Computed values

formula	space group	system	theory	result
Fe₂Pd	No. 227	Fᵢ center	r2SCAN meta-GGA	volume that one added F atom takes up 15.7 Å³; change of the cell's net moment with one F atom added 1.04 μB
UFeIr₂	No. 123	-	r2SCAN meta-GGA	largest atomic moment 2.82 μB; magnetisation 0.28 T; size of the spin polarisation at Fermi level 77 %
Cu₂TiTe₃	No. 12	-	HSE06 hybrid DFT	calculated band gap 0.39 eV
Li₃Ga₁₄	No. 160	-	r2SCAN+rVV10	magnetic moment 0.00 μB/atom